compound & system & functional & remark & result \\
\hline
zirconium-doped wurtzite AlN (6.25% of the cation sites) with 2.08% compensating cation vacancies & (0001) film, ε$_{xx}$ = ε$_{yy}$ = -2%, single SQS cell (Al$_{44}$Zr$_{3}$N$_{48}$) & r2SCAN & not checked against measurements & lattice parameter a 3.089 Å; lattice constant c 5.033 Å \\
Lu-substituted wurtzite GaN (8.33% cation-site substitution) & (0001) film, ε$_{xx}$ = ε$_{yy}$ = 0%, single SQS cell (Ga$_{44}$Lu$_{4}$N$_{48}$) & r2SCAN & not checked against measurements & lattice parameter a 3.228 Å; lattice constant c 5.216 Å \\
wurtzite GaN with Sc on 58.3% of the cation sites & stress-free, one quasi-random Sc28Ga20N48 cell & PBEsol & - & lattice parameter a 3.471 Å; lattice constant c 4.817 Å \\
Y-doped layered hexagonal GaN (8.33% of cation sites, layers held flat) & relaxed lattice parameters and positions (zero stress), one Ga$_{44}$Y$_{4}$N$_{48}$ SQS, no configurational averaging & PBEsol & not checked against measurements & lattice parameter a 3.370 Å; lattice constant c 4.711 Å \\
Y-substituted polar orthorhombic HfO$_{2}$ with Y on 6.25% of cation sites and 1.56% of the O sites vacant to compensate it & (001) film, ε$_{xx}$ = ε$_{yy}$ = -1%, single SQS cell (Hf$_{30}$Y$_{2}$O$_{63}$) & r2SCAN+rVV10 & not checked against measurements & lattice parameter a 5.192 Å; lattice constant b 4.984 Å; lattice constant c 5.106 Å \\
CaHfO$_{3}$ perovskite & (110) epitaxial film at a biaxial misfit strain of 0%, P$\bar{1}$ phase, pseudocubic axes chosen so that a ≤ b & r2SCAN+rVV10 & not checked against measurements & lattice parameter a 3.971 Å; lattice parameter b 3.981 Å; lattice parameter c 3.976 Å; V per formula unit 62.86 Å3; mean bridging-anion bond angle between neighbouring octahedra 146.2 deg; maximum angular distortion of the unit cell from 90° 0.9 deg \\
Ga-substituted wurtzite Al$_{0.67}$Sc$_{0.33}$N (8.33% cation-site substitution) & (0001) film, ε$_{xx}$ = ε$_{yy}$ = +3%, single SQS cell (Al$_{28}$Sc$_{16}$Ga$_{4}$N$_{48}$) & r2SCAN+rVV10 & not checked against measurements & lattice parameter a 3.364 Å; lattice constant c 4.804 Å \\
rock salt GaN with Mg on 12.5% of the cation sites and Zr on 12.5% of the cation sites & stress-free, one quasi-random Ga36Mg6Zr6N48 cell & PBEsol & not checked against measurements & lattice parameter a 4.294 Å \\